r²SCAN run on Al3Sc (Pm-3m), L12 structure, in biaxial tension in (110), equal strains in the plane, free along its normal finished: distance between the Al-Al neighbours that the load stretches most (at 10% biaxial strain) = 3.176 Å, distance between the Al-Al neighbours that the load stretches most (at 12% biaxial strain) = 3.233 Å
r²SCAN run on V2AlC (P63/mmc), MAX-phase structure, in shear on (10-10) along [-12-10], other stresses relaxed finished: distance between the Al-Al neighbours that the load stretches most (at 17.5% shear strain) = 3.167 Å, distance between the Al-Al neighbours that the load stretches most (at 21% shear strain) = 3.235 Å, distance between the Al-Al neighbours that the load stretches most (at 24.5% shear strain) = 3.305 Å, distance between the Al-Al neighbours that the load stretches most (at 26.2% shear strain) = 3.340 Å, distance between the Al-Al neighbours that the load stretches most (at 28% shear strain) = 3.377 Å
r²SCAN run on Ru2Al3 (I4/mmm), Os2Al3-type structure, in shear on (110) along [1-10], other stresses relaxed finished: distance between the Al-Al neighbours that the load stretches most (at 17.5% shear strain) = 3.389 Å, distance between the Al-Al neighbours that the load stretches most (at 18.6% shear strain) = 3.411 Å, distance between the Al-Al neighbours that the load stretches most (at 19.2% shear strain) = 3.426 Å, distance between the Al-Al neighbours that the load stretches most (at 20.1% shear strain) = 3.446 Å, distance between the Al-Al neighbours that the load stretches most (at 21% shear strain) = 3.467 Å